Simulation summary

Within r2SCAN, Ga1 Mn6 Si3 Sn2 [Cmmm] (16 GPa) is found to have a density of states within about 0.4 eV of the Fermi level of 0.727 states/eV per atom, a spin polarisation near the Fermi level of -59.27 % and a largest spin moment on one atom of 1.869 μB.
Cu3 Hf2 Rh1 [P4mm] was studied in HSE06 (remark: without LO-TO splitting), where its highest zone-center phonon equals 201 cm-1.